DFT results

crystal & functional & result \\
\hline
HfNBr (2L) & r2SCAN+rVV10 & separation energy per unit area 0.265 J m-2; interlayer sliding stiffness 10.0 GPa/nm; interlayer gap measured between outermost atom centers 3.26 Å \\
LiTl(111) (Pm$\bar{3}$m)/Al$_{5}$C$_{3}$N(0001) (P6$_{3}$/mmc) junction & r2SCAN+rVV10 & shortest nearest-neighbour distance across the interface 2.16 Å; interface dipole potential 0.152 eV \\
Li(100) (Im$\bar{3}$m)/Mn$_{3}$Ga(001) (I4/mmm) junction & r2SCAN+rVV10 & work of separation per unit area 1.81 J m-2; shortest nearest-neighbour distance across the interface 2.79 Å; ΔΦ (Li relative to Mn$_{3}$Ga) -1.19 eV \\
CuSe$_{2}$(010) (Pnnm)/Hf$_{3}$Te$_{2}$(001) (I4/mmm) junction & r2SCAN+rVV10 & work of separation per unit area 0.394 J m-2; shortest nearest-neighbour distance across the interface 3.58 Å; ΔΦ (CuSe$_{2}$ relative to Hf$_{3}$Te$_{2}$) 1.07 eV \\